Task: estimate the TASK on r²SCAN geometries result for 3C-SiC:Pb (F-43m, [Pb] = 3.0×10²¹ cm⁻³, 6.25% of Si sites) (without spin-orbit coupling, periodic arrangement of neutral dopant atoms, undoped bulk r2SCAN cell dimensions) (remark: not checked against measurements).
Answer: mean energy of the Pb s level in the conduction band (above the valence band edge) 4.77 eV, bottom of the Pb s level in the conduction band (above the valence band edge) 4.29 eV, top of the Pb s level in the conduction band (above the valence band edge) 5.18 eV, filling of the Pb s level in the conduction band 0.0 % and share on Pb of the Pb s level in the conduction band 34 %

Q: What does HSE06 on r²SCAN geometries give for heavily Pb-doped 4H-SiC (P6_3mc) with 2.78% substitution on the Si sublattice (1.3×10²¹ cm⁻³) (ordered array of neutral impurities on hexagonal (h) sites, 4 nearest-neighbor C, pure host's r2SCAN lattice, local symmetry 3m, spin-orbit coupling neglected) (remark: not checked against measurements; another form is close in energy, and other methods may prefer it)?
A: The mean energy of the Pb s level in the conduction band (above the valence band edge) is 5.38 eV, the bottom of the Pb s level in the conduction band (above the valence band edge) is 5.38 eV, the top of the Pb s level in the conduction band (above the valence band edge) is 5.38 eV, the filling of the Pb s level in the conduction band is 0.0 % and the share on Pb of the Pb s level in the conduction band is 27 %.